| formula | case | method | remark | result |
|---|---|---|---|---|
| freestanding (1̄11)-oriented monoclinic ZrO₂ (P21/c) thin film with a thickness of 10 cation layers | bare surfaces | r2SCAN+rVV10 | not checked against measurements | effective coordination number in cation layer 1 from the surface, averaged over both faces 5.8; effective coordination number in cation layer 2 from the surface, averaged over both faces 6.8; effective coordination number in cation layer 3 from the surface, averaged over both faces 6.7; effective coordination number in cation layer 4 from the surface, averaged over both faces 6.7; effective coordination number in cation layer 5 from the surface, averaged over both faces 6.7 |
| freestanding (101)-oriented monoclinic HfO₂ (P21/c) thin film with a thickness of 5 cation layers | bare surfaces | r2SCAN+rVV10 | not checked against measurements | ECN of cation layer 1 from the higher-vacuum-level face 4.8; ECN of cation layer 2 from the higher-vacuum-level face 5.3; ECN of cation layer 3 from the higher-vacuum-level face 6.6; ECN of cation layer 4 from the higher-vacuum-level face 5.8; ECN of cation layer 5 from the higher-vacuum-level face 4.8 |
| free-standing (0001)-cut membrane of corundum-structured Al₂O₃ (R3̄c) comprising 8 cationic layers | indices referred to a 4.8 × 4.8 × 13.0 Å cell, 1 × (2 N substituting for 3 O) per 20 Å² surface cell on each side | r2SCAN+rVV10 | not checked against measurements; it may have no barrier to the lower form; only metastable | ECN of cation layer 1 from the higher-vacuum-level face 4.3; ECN of cation layer 2 from the higher-vacuum-level face 5.3; ECN of cation layer 3 from the higher-vacuum-level face 5.7; ECN of cation layer 4 from the higher-vacuum-level face 5.8; ECN of cation layer 5 from the higher-vacuum-level face 5.8; ECN of cation layer 6 from the higher-vacuum-level face 5.4 |
| freestanding (1̄01)-oriented monoclinic Hf₀.₅Zr₀.₅O₂ (P21/c) thin film with a thickness of 8 cation layers | Hf and Zr on alternating planes, each surface covered with 2 H₂O per 35 Å² cell | r2SCAN+rVV10 | not checked against measurements | effective coordination number in cation layer 1 from the surface, averaged over both faces 6.2; effective coordination number in cation layer 2 from the surface, averaged over both faces 6.8; effective coordination number in cation layer 3 from the surface, averaged over both faces 6.7; effective coordination number in cation layer 4 from the surface, averaged over both faces 6.8 |
| a free-standing (110) film of 4 cation layers cut from rutile (P42/mnm) TiO2 | 2×1 cell, with 1 × (O replaced by 2 F) on each face per 38 Å² cell | r2SCAN+rVV10 | not checked against measurements | effective coordination number in cation layer 1 from the surface, averaged over both faces 5.3; effective coordination number in cation layer 2 from the surface, averaged over both faces 5.8 |